Calculated properties

When an O atom (bonded to 3 In; 3.08 Å from the defect) at an O vacancy with one H 3.3 Å away (charge -1; as H on metal; the missing O was bonded to 3 In; the metals nearest to the vacant site are In at 1.4 Å, In at 1.9 Å, In at 2.3 Å, In at 3.1 Å and In at 3.8 Å) in In2O3 in the amorphous state is calculated with HSE06 on r²SCAN geometries (remark: such values missed their lab check; a learned potential made the glass; metals trap two of the electrons, and in HSE06 such forms are almost never as stable as charge +1), the ¹⁷O quadrupolar coupling constant C_Q is 4.06 MHz.
We ran HSE06 on r²SCAN geometries on an O atom (bonded to 1 In, 1 Ga and 1 Zn; 3.31 Å from the defect) at an O vacancy holding one H (charge -1; as H on metal; the missing O was bonded to 2 In and 2 Zn; nearest metals Zn at 1.8 Å, Zn at 2.0 Å, In at 2.1 Å, In at 2.6 Å and Zn at 3.8 Å) in amorphous InGaZnO4 (remark: such values missed their lab check; a learned potential made the glass; it may ionize in a larger cell; metals trap two of the electrons, and in HSE06 such forms are almost never as stable as charge +1) and found that its ¹⁷O quadrupolar coupling constant C_Q is 5.18 MHz.
When an O atom (bonded to 3 In and 1 Zn at 1.99 to 2.33 Å) in amorphous indium zinc oxide with an atomic In:Zn ratio of 2:1 (defect-free quenched configuration #7) is calculated with LAK on r²SCAN geometries (remark: such values missed their lab check; a learned potential made the glass), the ¹⁷O quadrupolar coupling constant C_Q is -2.72 MHz.
When an O atom (bonded to 2 In and 2 Zn at 1.96 to 2.30 Å) in amorphous indium gallium zinc oxide with an atomic ratio of In:Ga:Zn = 5:1:6 (defect-free quenched configuration #6) is calculated with LAK on r²SCAN geometries (remark: such values missed their lab check; a learned potential made the glass), the ¹⁷O quadrupolar coupling constant C_Q is -3.20 MHz.
When an O atom (bonded to 1 Ga and 2 Zn at 1.83 to 1.99 Å) (the higher in coupling of 2 such) in amorphous Ga-Zn oxide (Ga:Zn = 1:1) (defect-free, quenched sample 7) is calculated with LAK on r²SCAN geometries (remark: such values missed their lab check; a learned potential made the glass), the ¹⁷O quadrupolar coupling constant C_Q is 3.74 MHz.
We ran LAK on r²SCAN geometries on an O atom (bonded to 1 In and 2 Ga at 1.82 to 2.09 Å) in amorphous In-Ga oxide (In:Ga = 1:2) (defect-free, quenched sample 5) (remark: such values missed their lab check; a learned potential made the glass) and found that its ¹⁷O quadrupolar coupling constant C_Q is 3.39 MHz.
When an O atom (bonded to 4 Zn; 2.77 Å from the defect) at an O vacancy holding two H (charge 0; as two H on metals; the missing O was bonded to 4 Zn; nearest metals Zn at 1.6 Å, Zn at 1.8 Å, Zn at 2.3 Å, Zn at 2.6 Å and Zn at 3.4 Å) in amorphous Ga-Zn oxide (Ga:Zn = 1:2) is calculated with DFT (r2SCAN) (remark: such values missed their lab check; a learned potential made the glass), the ¹⁷O quadrupolar coupling constant C_Q is -2.90 MHz and the asymmetry parameter of the nuclear quadrupole interaction is 0.38.
When an O atom (bonded to 3 Ga; 2.43 Å from the defect) at interstitial H (charge +1; as a hydroxyl; nearest metals Ga at 2.5 Å, In at 2.6 Å, Ga at 2.6 Å, Ga at 2.7 Å and In at 2.8 Å) in amorphous indium gallium oxide with an atomic In:Ga ratio of 1:1 is calculated with DFT (r2SCAN) (remark: such values missed their lab check; a learned potential made the glass; includes a lasting rearrangement of the glass), the ¹⁷O quadrupolar coupling constant C_Q is 6.21 MHz and the asymmetry parameter of the nuclear quadrupole interaction is 0.33.
When an O atom (bonded to 3 Ga at 1.84 to 1.98 Å) in amorphous In-Ga-Zn oxide (In:Ga:Zn = 1:2:1) (defect-free, quenched sample 8) is calculated with LAK on r²SCAN geometries (remark: such values missed their lab check; a learned potential made the glass), the ¹⁷O quadrupolar coupling constant C_Q is 4.37 MHz.
We ran DFT (r2SCAN) on an O atom (bonded to 3 Ga; 3.01 Å from the defect) at an O vacancy holding one H (charge +1; as H on metal; the missing O was bonded to 3 Ga; nearest metals Ga at 1.9 Å, Ga at 2.1 Å, Ga at 2.4 Å, Ga at 3.4 Å and Ga at 3.6 Å) in amorphous indium gallium oxide with an atomic In:Ga ratio of 1:5 (remark: such values missed their lab check; a learned potential made the glass; includes a lasting rearrangement of the glass) and found that its ¹⁷O quadrupolar coupling constant C_Q is 3.14 MHz and its asymmetry parameter of the nuclear quadrupole interaction is 0.71.
We ran LAK on r²SCAN geometries on an O atom (bonded to 2 In and 2 Zn at 1.97 to 2.21 Å) in amorphous indium gallium zinc oxide with an atomic ratio of In:Ga:Zn = 2:3:1 (defect-free quenched configuration #6) (remark: such values missed their lab check; a learned potential made the glass) and found that its ¹⁷O quadrupolar coupling constant C_Q is -2.10 MHz.
We ran HSE06 on r²SCAN geometries on an O atom (bonded to 4 In; 2.91 Å from the defect) at an O vacancy (charge 0; the missing O was bonded to 3 In; nearest metals In at 2.3 Å, In at 2.3 Å, In at 2.4 Å, In at 2.8 Å and In at 3.2 Å) in amorphous indium zinc oxide with an atomic In:Zn ratio of 5:1 (remark: such values missed their lab check; a learned potential made the glass) and found that its ¹⁷O quadrupolar coupling constant C_Q is 2.57 MHz.
We ran HSE06 on r²SCAN geometries on an O atom (bonded to 4 In; 2.85 Å from the defect) at an O vacancy holding one H (charge -1; as H on metal; the missing O was bonded to 4 In; nearest metals In at 1.9 Å, In at 1.9 Å, In at 2.2 Å, In at 2.7 Å and In at 3.9 Å) in amorphous indium gallium zinc oxide with an atomic ratio of In:Ga:Zn = 4:1:1 (remark: such values missed their lab check; a learned potential made the glass; it may ionize in a larger cell; metals trap two of the electrons, and in HSE06 such forms are almost never as stable as charge +1) and found that its ¹⁷O quadrupolar coupling constant C_Q is 3.73 MHz.
When an O atom (bonded to 2 In and 1 Zn; 3.36 Å from the defect) at an O vacancy holding two H (charge 0; as two H on metals; the missing O was bonded to 1 In and 3 Zn; nearest metals Zn at 1.8 Å, In at 1.8 Å, Zn at 2.2 Å, Zn at 2.7 Å and In at 3.2 Å) in amorphous indium zinc oxide with an atomic In:Zn ratio of 1:2 is calculated with HSE06 on r²SCAN geometries (remark: such values missed their lab check; a learned potential made the glass), the ¹⁷O quadrupolar coupling constant C_Q is 5.17 MHz.
We ran r²SCAN with semicore states on an O atom (bonded to 1 Ga and 3 Zn at 1.94 to 2.05 Å) in amorphous gallium zinc oxide with an atomic Ga:Zn ratio of 1:5 (defect-free quenched configuration #3) (remark: such values missed their lab check; a learned potential made the glass) and found that its ¹⁷O quadrupolar coupling constant C_Q is -2.55 MHz.
When an O atom (bonded to 1 In, 1 Ga and 2 Zn; 3.10 Å from the defect) at interstitial H (charge +1; as a hydroxyl; nearest metals Ga at 2.2 Å, Ga at 2.4 Å, Zn at 2.5 Å, In at 3.0 Å and In at 3.0 Å) in amorphous indium gallium zinc oxide with an atomic ratio of In:Ga:Zn = 3:2:1 is calculated with HSE06 on r²SCAN geometries (remark: such values missed their lab check; a learned potential made the glass), the ¹⁷O quadrupolar coupling constant C_Q is -4.59 MHz.
We ran LAK on r²SCAN geometries on an O atom (bonded to 3 Ga; 2.00 Å from the defect) at an O vacancy (charge +2; the missing O was bonded to 3 Ga; nearest metals Ga at 2.2 Å, Ga at 2.4 Å, Ga at 2.5 Å, Ga at 2.5 Å and Ga at 2.8 Å) in amorphous gallium zinc oxide with an atomic Ga:Zn ratio of 5:1 (remark: such values missed their lab check; a learned potential made the glass; includes a lasting rearrangement of the glass) and found that its ¹⁷O quadrupolar coupling constant C_Q is 5.13 MHz.
We ran DFT (r2SCAN) on an O atom (bonded to 4 Zn; 3.80 Å from the defect) at interstitial H (charge -1; as a hydroxyl; nearest metals Zn at 2.5 Å, Zn at 2.5 Å, Zn at 2.5 Å, Zn at 2.8 Å and Ga at 3.2 Å) in amorphous In-Ga-Zn oxide (In:Ga:Zn = 1:1:4) (remark: such values missed their lab check; a learned potential made the glass; it may ionize in a larger cell; metals trap two of the electrons, and in HSE06 such forms are almost never as stable as charge +1) and found that its ¹⁷O quadrupolar coupling constant C_Q is 1.95 MHz and its asymmetry parameter of the nuclear quadrupole interaction is 0.12.
When an O atom (bonded to 3 Ga; 2.90 Å from the defect) at interstitial H (charge +1; as a hydroxyl; nearest metals Ga at 2.4 Å, Ga at 2.5 Å, Zn at 2.6 Å, Zn at 2.7 Å and Ga at 2.9 Å) in amorphous In-Ga-Zn oxide (In:Ga:Zn = 1:3:6) is calculated with DFT (r2SCAN) (remark: such values missed their lab check; a learned potential made the glass), the ¹⁷O quadrupolar coupling constant C_Q is 4.95 MHz and the asymmetry parameter of the nuclear quadrupole interaction is 0.50.
We ran HSE06 on r²SCAN geometries on an O atom (bonded to 2 Ga and 1 Zn; 2.64 Å from the defect) at an O vacancy (charge 0; the missing O was bonded to 2 In and 1 Ga; nearest metals In at 1.6 Å, Ga at 1.7 Å, In at 2.2 Å, In at 3.1 Å and Zn at 3.5 Å) in amorphous indium gallium zinc oxide with an atomic ratio of In:Ga:Zn = 3:1:1 (remark: such values missed their lab check; a learned potential made the glass) and found that its ¹⁷O quadrupolar coupling constant C_Q is 5.99 MHz.
We ran LAK on r²SCAN geometries on an O atom (bonded to 3 In and 1 Ga; 2.37 Å from the defect) at interstitial H (charge +1; as a hydroxyl; nearest metals In at 2.4 Å, In at 2.6 Å, Ga at 2.8 Å, In at 2.8 Å and In at 3.0 Å) in amorphous In-Ga oxide (In:Ga = 3:1) (remark: such values missed their lab check; a learned potential made the glass; includes a lasting rearrangement of the glass) and found that its ¹⁷O quadrupolar coupling constant C_Q is 2.89 MHz.
When an O atom (bonded to 3 Ga; 3.17 Å from the defect) at an O vacancy with one H 2.3 Å away (charge -1; as H on metal; the missing O was bonded to 2 Ga and 1 Zn; the metals nearest to the vacant site are Zn at 1.2 Å, Ga at 1.7 Å, Ga at 2.5 Å, Ga at 3.0 Å and Ga at 3.1 Å) in amorphous gallium zinc oxide with an atomic Ga:Zn ratio of 2:1 is calculated with LAK on r²SCAN geometries (remark: such values missed their lab check; a learned potential made the glass; metals trap two of the electrons), the ¹⁷O quadrupolar coupling constant C_Q is 4.81 MHz.
We ran LAK on r²SCAN geometries on an O atom (bonded to 2 In and 2 Zn; 2.55 Å from the defect) at interstitial H (charge -1; as a hydroxyl; nearest metals Ga at 2.4 Å, Zn at 2.5 Å, In at 2.6 Å, Zn at 2.8 Å and Zn at 2.8 Å) in amorphous In-Ga-Zn oxide (In:Ga:Zn = 1:3:2) (remark: such values missed their lab check; a learned potential made the glass; metals trap two of the electrons, and in HSE06 such forms are almost never as stable as charge +1) and found that its ¹⁷O quadrupolar coupling constant C_Q is -1.39 MHz.
When an O atom (bonded to 3 In and 1 Ga; 3.24 Å from the defect) at an O vacancy (charge +2; the missing O was bonded to 2 In and 1 Ga; nearest metals Ga at 2.0 Å, In at 2.3 Å, In at 2.5 Å, Ga at 2.7 Å and In at 3.0 Å) in amorphous indium gallium oxide with an atomic In:Ga ratio of 2:1 is calculated with DFT (r2SCAN) (remark: such values missed their lab check; a learned potential made the glass), the ¹⁷O quadrupolar coupling constant C_Q is 1.64 MHz and the asymmetry parameter of the nuclear quadrupole interaction is 0.78.